DFT results

HSE06+SOC run on hexagonal MoN₂ (P6̄m2), electrons finished: peak thermoelectric power factor per relaxation time at 300 K = 8.2 ×10¹⁰ W/(m K² s), peak thermoelectric power factor per relaxation time at 600 K = 38 ×10¹⁰ W/(m K² s), peak thermoelectric power factor per relaxation time at 900 K = 81 ×10¹⁰ W/(m K² s)
r2SCAN+SOC run on monoclinic Na₃P₃O₆N₃H₃·H₂O (C2), holes (remark: The holes are so heavy that they may hop rather than move in bands, which the calculation assumes) finished: Seebeck coefficient S at T = 600 K and doping concentration 1e+18 cm⁻³ = 773 uV/K, Seebeck coefficient S at T = 600 K and doping concentration 1e+19 cm⁻³ = 574 uV/K, Seebeck coefficient S at T = 600 K and doping concentration 1e+20 cm⁻³ = 376 uV/K, Seebeck coefficient S at T = 600 K and doping concentration 1e+21 cm⁻³ = 174 uV/K
HSE06+SOC run on tetragonal NiRhAs (P4/nmm), holes finished: Seebeck coefficient S at T = 300 K and doping concentration 1e+18 cm⁻³ = -5 uV/K, Seebeck coefficient S at T = 300 K and doping concentration 1e+19 cm⁻³ = -5 uV/K, Seebeck coefficient S at T = 300 K and doping concentration 1e+20 cm⁻³ = -5 uV/K, Seebeck coefficient S at T = 300 K and doping concentration 1e+21 cm⁻³ = -7 uV/K
HSE06+SOC run on tetragonal Ba₂CuScO₄ (P4/mmm), electrons finished: peak thermoelectric power factor per relaxation time at 300 K = 11 ×10¹⁰ W/(m K² s), peak thermoelectric power factor per relaxation time at 600 K = 27 ×10¹⁰ W/(m K² s), peak thermoelectric power factor per relaxation time at 900 K = 42 ×10¹⁰ W/(m K² s)